crystal  symmetry  system  method  remark  volume per atom [Å³/atom]
CsHF  C2/m  -0.75% uniaxial deformation along [100]  DFT (LDA)  doubtful: it relaxed to a cell whose proportions differ from the given one's by over 8%  20.0
NiCuAg2  C2/m  -  DFT-r2SCAN  -  14.2